ScHfZnIn (P4mm), (110) surface, 8.9 Å film
functional: vdW-DF3-opt1
remark: doubtful: it includes the strain energy of another functional's geometry
surface formation energy: 1.47 J m⁻²

D019 MoCo3 (No. 194), Ge_Co defect, 1 in 18
functional: PBEsol
density of states within about 0.4 eV of the Fermi energy: 0.981 states/eV per atom
total spin moment ms of the cell: 0.000 μB
largest single-site spin moment (m_max): 0.000 μB